According to HSE, CaCuAsF [P4/nmm, #129] (uniaxially strained by +0.5% along [100]) has a calculated band gap of 0.00 eV.
According to BLYP+D3, C<sub>4</sub>H<sub>8</sub>N<sub>10</sub>S<sub>8</sub> [P-1, #2] has a volume of 13.6 Å3/atom.